Computed values

Ca5ZnO6 [C2/m] | HSE06 hybrid DFT | calculated lowest direct bandgap: 5.15 eV
Sr2LaTaO6 [Pc] | HSE06 hybrid DFT | calculated lowest direct bandgap: 5.97 eV | calculated Eg (with SOC): 5.72 eV
Mg3(BO3)(CO3)(OH) [C2] | HSE06 hybrid DFT | calculated lowest direct bandgap: 6.85 eV | D_calc: 2.84 g/cm³ | formation energy with respect to competing phases: 57 meV/atom
La2WO5(O2) [I4/mcm] | r2SCAN+rVV10 | calculated lowest direct bandgap: 2.39 eV
NaBaAs [P63/mmc] | HSEsol | calculated lowest direct bandgap: 1.30 eV | calculated Eg (with SOC): 1.01 eV | D_calc: 4.44 g/cm³ | formation energy with respect to competing phases: 56 meV/atom
AlSi2C2N [Cmc21] | HSE06 hybrid DFT | calculated lowest direct bandgap: 4.33 eV
Li2BeGeO4 [Pc] | HSE06 hybrid DFT | calculated lowest direct bandgap: 6.63 eV
ScSi3N5 [I4/m] | r2SCAN meta-GGA | calculated lowest direct bandgap: 3.54 eV
GdFeO3-type lanthanum titanium trioxide | r2SCANh | calculated lowest direct bandgap: 1.38 eV | D_calc: 6.26 g/cm³ | formation energy with respect to competing phases: -43 meV/atom; vs experiment: band gap = 0.2 eV (orthorhombic perovskite, Mott gap)
ZnFeAl2Te6 [P1] | r2SCAN+rVV10 | calculated lowest direct bandgap: 0.43 eV
BiSnF5 [Pmn21] | r2SCAN+rVV10 | calculated lowest direct bandgap: 3.72 eV
CaMnFeNbN4 [P-421m] | HSE06 hybrid DFT | calculated lowest direct bandgap: 0.36 eV